DFT results

Within r²SCAN+rVV10, the ligand transfer F* + AlCl3 → Cl* + AlFCl2, which hands Cl to the added Al atom (originally bonded to 5 F) on defective α-AlF3(01-12) surface with one AlF3 added as an ad-unit (lateral cell area of 1.92 nm²) is found to have a zero-point correction to the activation barrier from the adsorbed state of -0.03 eV, a difference in zero-point vibrational energy between the transition state and the separated reactants of 0.01 eV, a zero-point correction to the adsorption energy before reaction of 0.05 eV and a ZPE(separated products) − ZPE(separated reactants) of -0.01 eV.
The reaction O-H* + O-Ta(NtBu)(NMe2)2* → (O)2Ta(NtBu)(NMe2)* + HNMe2 (later ligand exchange; following O-H* + Ta(NtBu)(NMe2)3 → O-Ta(NtBu)(NMe2)2* + HNMe2; the grafted Ta is bonded to one O of the surface) on amorphous SiO2 with a surface OH density of 4.1 nm⁻² (periodic cell with a 1.45 nm² cross section) was studied in r²SCAN+rVV10 (remark: one patch of a glass that a learned potential made), where its zero-point correction to the reaction barrier equals -0.01 eV.
Within r²SCAN+rVV10, the reaction O-H* + SbCl3 → O-SbCl2* + HCl (first ligand exchange) on hydroxylated α-Al2O3 substrate, (0001) face, bridging OH site density 15.3 nm⁻² (1.37 nm² slab cell) is found to have a zero-point energy correction to the activation energy from the adsorbed state of -0.13 eV, a change in the transition-state energy on including ZPE, versus separated reactants of -0.12 eV, a zero-point energy correction to the adsorption energy before reaction of 0.02 eV and a ZPE contribution to the overall reaction energy, with reactants and products both at infinite separation of -0.15 eV.
Within r²SCAN+rVV10, the etch step (*Ge)(*GeH)GeF2 + HCl(g) → (*GeH)GeClF2 + *GeH (HCl breaking the Ge-Ge back bond; once the site has reacted with 1 HF) on Ge(110) surface with each topmost Ge atom bonded to one H atom (periodic slab with a lateral area of 1.36 nm²) is found to have a ZPE correction to the activation energy from the adsorbed state of -0.07 eV, a transition-state ZPVE relative to that of the separated reactants of -0.03 eV, a ZPE correction to the reactant adsorption energy of 0.04 eV and a ZPE(product) − ZPE(separated reactants) of 0.05 eV.
Within r²SCAN+rVV10, the reaction OH* + MeOH → OMe* + H2O (surface group's replacement) on hydroxylated hexagonal La2O3(0001), with 10.0 OH per nm² (1.20 nm² cell) (remark: the saddle covers only part of the step) is found to have a zero-point energy correction to the activation energy from the adsorbed state of 0.00 eV and a change in the transition-state energy on including ZPE, versus separated reactants of 0.05 eV.
Within r²SCAN+rVV10, the etch step *HfF + HF(g) → *HfF-F + H (on 1 O), where F is shared with Hf (HF splitting its H-F bond; once the site has reacted with 1 HF) on m-HfO2(-111), clean surface (lateral cell area of 1.31 nm²) (remark: the saddle covers only a later part of the step) is found to have a ZPE correction to the activation energy (from the start of the reaction path) of 0.00 eV and a difference in zero-point vibrational energy between the transition state and the separated reactants of 0.11 eV.
Within r²SCAN+rVV10, the reaction H2S(g) → SH* + H* (dissociative adsorption; SH goes to the Ga atom and H to the P atom) at the two atoms of one dimer (bare Ga and bare P) on clean GaP(001)-2×4 with mixed dimers (2.36 nm² cell) is found to have a zero-point energy correction to the activation barrier from the adsorbed state of -0.10 eV, a vibrational zero-point contribution to the saddle-point energy relative to the reactants at infinite separation of -0.03 eV, a zero-point energy correction to the adsorption energy before reaction of 0.07 eV and a ΔZPE_rxn (separated reactants → product) of 0.05 eV.
Within r²SCAN+rVV10, the reaction AsH3(g) + Cl* → AsH2* + HCl(g) (exchange with a surface group; the two bonds swap partners) at a surface Sn atom next to Ge on Ge(001)-2x1:Cl (2.56 nm² slab cell) is found to have a zero-point energy correction to the activation energy from the adsorbed state of -0.06 eV, a change in the transition-state energy on including ZPE, versus separated reactants of 0.00 eV, a zero-point energy correction to the adsorption energy before reaction of 0.05 eV and a ZPE contribution to the overall reaction energy, with reactants and products both at infinite separation of -0.01 eV.
Within r²SCAN+rVV10, the reaction Si-H* + MgCp2 → Si-C5H5* + MgH(C5H5) (ligand's swap with surface hydrogen) on 2×1-reconstructed Si(100) surface with each dimer atom capped by a single hydrogen atom (periodic cell with a 1.18 nm² cross section) is found to have a zero-point energy correction to the activation barrier from the adsorbed state of -0.08 eV, a vibrational zero-point contribution to the saddle-point energy relative to the reactants at infinite separation of -0.08 eV, a zero-point energy correction to the adsorption energy before reaction of 0.00 eV and a ΔE_ZPE of reaction, separated products minus separated reactants of -0.08 eV.
Within r²SCAN+rVV10, the reaction H2 → H* + H* (dissociative adsorption) on clean copper (110) surface (1.08 nm² slab cell) is found to have a zero-point energy correction to the activation energy from the adsorbed state of -0.09 eV, a change in the transition-state energy on including ZPE, versus separated reactants of 0.00 eV, a zero-point energy correction to the adsorption energy before reaction of 0.10 eV and a ZPE contribution to the overall reaction energy, from the separated reactants to the product of 0.07 eV.
Within r²SCAN+rVV10, the etch step (*N)SiF3 + HCl(g) → *NH + SiClF3(g) (HCl breaking the last Si-N back bond; once the site has reacted with 2 HF) on a-Si3N4 with 4.3 NH2/nm² and 4.3 NH/nm² (reacting Si initially has nearest neighbors F at 1.57, 1.58 and 1.59 Å and N at 1.68 Å and loses its bond to the one at 1.68 Å, 1.16 nm² cell) (remark: a proton is already shared or passed in the adsorbed state; one patch of a glass that a learned potential made; one site of one small amorphous model; the reference surface relaxed to a lower form; the surface is metastable, as it has a lower form) is found to have a ZPE correction to the activation energy from the adsorbed state of -0.17 eV and a ZPE correction to the reactant adsorption energy of 0.15 eV.